First-principles data

Task: estimate the HSE06 on r2SCAN geometries result for an In atom (bonded to 6 O; 3.84 Å from the defect) at an O vacancy holding two H (charge +2; as one H on metal and a hydroxyl; the missing O was bonded to 4 In; nearest metals In at 2.1 Å, In at 2.2 Å, In at 2.5 Å, In at 2.6 Å and Ga at 3.6 Å) in amorphous In-Ga-O with In:Ga = 2:1 (remark: such values missed their lab check, which had only other elements; a learned potential made the glass).
Answer: C_Q(¹¹⁵In) -115 MHz

Task: estimate the r2SCAN ΔSCF on r2SCAN+rVV10 geometries result for a C atom (bonded to 3 H and Pt; C-Pt 2.12 Å) of intact adsorbed Pt(MeCp)Me3 on (0001) face of ruthenium with 25% of its hcp hollows filled by oxygen in a 2×2 superstructure (adsorbed at an areal density of 0.99/nm²) (remark: not checked against measurements; partly dissociated, with a bond stretched by over 18%).
Answer: C 1s binding energy plus the adsorbate-free surface's work function, minus the 1s binding energy of C bonded to 3 H and Pt in gas-phase Pt(MeCp)Me3 -1.01 eV, initial-state part of the C 1s shift (relative to C bonded to 3 H and Pt in gaseous Pt(MeCp)Me3, after adding the adsorbate-free surface's work function) 1.20 eV and final-state (screening) part of the C 1s shift (relative to C bonded to 3 H and Pt in gaseous Pt(MeCp)Me3, after adding the adsorbate-free surface's work function) -2.21 eV

Task: estimate the HSE06 on r2SCAN geometries result for an O atom (bonded to 1 Ga and 3 Zn; 3.19 Å from the defect) at interstitial H (charge -1; as H on metal; nearest metals Zn at 1.8 Å, In at 2.0 Å, Zn at 2.6 Å, Ga at 2.8 Å and Ga at 2.9 Å) in amorphous In-Ga-Zn oxide (In:Ga:Zn = 1:3:2) (remark: such values missed their lab check; a learned potential made the glass; usually not the lowest form at this charge).
Answer: ¹⁷O C_Q -2.27 MHz

Q: What does DFT (r2SCAN) give for As on Ge's site next to S on Ge's site in diamond-cubic Ge (space group Fd-3m) (in its lowest form at each charge)?
A: The lowest principal value of the elastic dipole tensor for q = +1, E_F = E_VBM (positive = expansive) is -2.4 eV, the P_2 (principal elastic dipole components ordered P_1 ≤ P_2 ≤ P_3, positive = expansive), q = +1, E_F = E_VBM is -2.4 eV and the largest eigenvalue of the defect force-dipole tensor at charge +1, with the Fermi level at the valence band edge (positive when the defect expands the lattice) is 11.7 eV.

Q: What does r2SCAN on HSE06 geometries give for a nearest-neighbor Ti_Hf–N_O pair in baddeleyite-type hafnium oxide (charge +2, spin 1/2, on the O site with 3 Hf at a mean 2.08 Å, about C1 symmetry, nucleus: Ti with 6 O at 1.92 to 2.26 Å and 1 N at 2.01 Å, part of the defect, 2.01 Å from the atom with the most spin) (remark: transition-metal guests' couplings missed their lab check; the orbital term is left out, and may be large; in a test radical the isotropic part was over 25% off the all-electron value)?
A: The ⁴⁷Ti anisotropic hyperfine coupling b (A∥ = a + 2b) is -0.45 MHz.

Q: What does LAK on r2SCAN geometries give for an O atom (bonded to 1 In and 3 Zn; to 1 In and 2 Zn without the defect; 2.85 Å from the defect) at an O vacancy (charge +2; the missing O was bonded to 4 Zn; nearest metals Zn at 2.2 Å, Zn at 2.4 Å, Zn at 2.5 Å, Zn at 2.8 Å and Zn at 3.5 Å) in amorphous In-Zn-O with In:Zn = 1:3 (remark: such values missed their lab check; a learned potential made the glass)?
A: The ¹⁷O C_Q is 4.35 MHz.

Q: What does TASK on r2SCAN geometries give for InGaZnO₄ (space group R3m) doped with 1.4×10²¹ cm⁻³ Sb on 11.1% of the Zn sites (periodically doped crystal, Ga and Zn segregated by layer, neutral dopants in a C_s configuration, cell held at the pristine r2SCAN size and shape, no spin-orbit interaction) (remark: not checked against measurements; another form is close in energy, and other methods may prefer it)?
A: The v_doped/v_undoped (band velocity at the Fermi surface, supercell folding corrected) is 0.91, the Bloch spectral weight of the unfolded band at the Fermi level E_F is 83 %, the Sb character of the band at the Fermi surface is 3.7 % and the percentage contribution of the replaced atom to the undoped band at the Fermi level is 0.8 %.

Task: estimate the hybrid DFT (HSE06) result for Tc_Al in alpha-alumina (space group R-3c, No. 167) (charge +2, spin 1, about C1 symmetry, nucleus: Tc with 6 O at 1.85 to 1.99 Å, part of the defect and with the most spin) (remark: not checked against measurements; the sign means little, as η is near 1).
Answer: ⁹⁹Tc nuclear quadrupole coupling constant (NQCC), eQV_zz/h 41.6 MHz and nuclear quadrupole coupling asymmetry η 0.90